Q: What does r2SCAN+rVV10 give for the etch step (*Si)GeBr3 + HF(g) → *SiH + GeBr3F(g) (HF breaking the last Ge-Si back bond) on Si(111), with one H on each top Si atom (1.15 nm² cell)?
A: The new silicon–hydrogen bond length in the product is 1.50 Å.